Simulation summary

compound  system  functional  remark  result
clean W(110)  reaction C3H7O* + H2O → iPrOH + OH* at a full inhibitor layer of isopropanol (bound by iPrOH → C3H7O* + ½ H2; 4.0 per nm²), cell footprint 1.48 nm²  r2SCAN+rVV10  this method missed its lab check on layers' densities and losses; the top comes before the co-reactant splits  E_TS relative to the separated reactants -0.28 eV
methylated amorphous SiO2 with 2.8 Si-CH3/nm² and 1.4 OH/nm² (model of SiOCH)  reaction O-H* + Ni(dmap)2 → O-Ni(dmap)* + Hdmap (Ni(dmap)2 = bis(1-dimethylamino-2-propoxo)nickel), surface cell area 1.45 nm², p = 10 Pa  transition-state theory on r2SCAN+rVV10  this method missed its lab check on sticking probabilities; a lower path may exist; a spin crossing wasn't calculated; one patch of a glass that a learned potential made; the slab may have a lower form  activation energy for reaction out of the adsorbed state from the Arrhenius equation at 250 °C 0.35 eV; log10(A / s⁻¹) for the reaction from the adsorbed state at 250 °C 14.0; log10 of the rate constant from the adsorbed state in s⁻¹ at 250 °C 10.6; base-10 logarithm of the reverse rate coefficient in s⁻¹ at 250 °C 11.3; log10 of the reaction probability at 250 °C -0.5
aminated monoclinic HfO2(001), with 3.8 bridging NH2 and 3.8 bridging OH per nm²  HfCl4 adsorbed on a full inhibitor layer of aniline (bound by aniline + NH2* → C6H6N* + NH3; 3.8 per nm²), 1.06 nm² cell, gas at 10 Pa  transition-state theory on HSE06-D3(BJ)//r2SCAN+rVV10  not checked against measurements; the slab has a lower form; with estimated vibrations  log10 of the equilibrium fractional coverage by the intact molecule at 250 °C, ignoring reactions -5.1
(2×1)-O/Mo(110) with 1/2 ML of O at 3-fold sites  MoO2Cl2 adsorbed, surface cell area 1.12 nm², p = 10 Pa  transition-state theory on optB88-vdW//r2SCAN+rVV10  not checked against measurements; a bond of the adsorbed molecule is much longer than in the gas  log10 of the equilibrium fractional coverage by the intact molecule at 250 °C, ignoring reactions 0.0
TiN(100) (clean surface)  reaction 2 C2H5S* → C4H10S* + S* at a full inhibitor layer of ethanethiol (bound by EtSH → C2H5S* + ½ H2; 5.0 per nm²), cell footprint 1.78 nm²  transition-state theory on r2SCAN+rVV10  this method missed its lab check on layers' densities and losses; with estimated vibrations  Arrhenius activation energy of the forward reaction at 250 °C 1.49 eV; logarithmic forward prefactor log10(ν_f/s⁻¹) at 250 °C 13.2; log10 of the first-order rate constant of the forward reaction in s⁻¹ at 250 °C -1.1; log₁₀ of the forward reaction rate per surface site (s⁻¹) at 250 °C, back reaction ignored -1.1
hydroxylated rutile SnO2(110) (4.7 terminal and 4.7 bridging OH per nm²)  RuO4 adsorbed, surface cell area 1.29 nm², p = 10 Pa  transition-state theory on r2SCAN+rVV10  not checked against measurements; sensitive to the slab's thickness  log10 of the equilibrium fractional coverage by the intact molecule at 250 °C, ignoring reactions -7.4
2×1 reconstruction of the Si0.5Ge0.5 (100) surface terminated with one hydrogen per dimerized atom  reaction Ge-H* + HfCp(NMe2)3 → Ge-Hf(C5H5)(NMe2)2* + HNMe2 (HfCp(NMe2)3 = (cyclopentadienyl)tris(dimethylamido)hafnium), surface cell area 1.22 nm², p = 10 Pa  transition-state theory on optB88-vdW//r2SCAN+rVV10  r2SCAN+rVV10 missed its lab check on sticking probabilities; one random arrangement of the alloy  log₁₀ of the net reaction rate per surface site (s⁻¹) at 150 °C, side reactions ignored 3.5; log₁₀ of the net reaction rate per surface site (s⁻¹) at 250 °C, side reactions ignored 2.4; log₁₀ of the net reaction rate per surface site (s⁻¹) at 350 °C, side reactions ignored 1.6; log₁₀ of the net reaction rate per surface site (s⁻¹) at 450 °C, side reactions ignored 1.1
clean Ru(0001)  reaction [C6H5O]* + Hf(NMe2)4 → NMe2* + [C6H5O]Hf(NMe2)3* (Hf(NMe2)4 = tetrakis(dimethylamido)hafnium) at a full inhibitor layer of phenol (bound by phenol → C6H5O* + ½ H2; 2.5 per nm²), less one molecule per cell,, cell footprint 1.57 nm²  optB88-vdW//r2SCAN+rVV10  not checked against measurements; an unconfirmed saddle  E_TS relative to the separated reactants -0.17 eV; energy barrier with respect to the adsorbed state 1.03 eV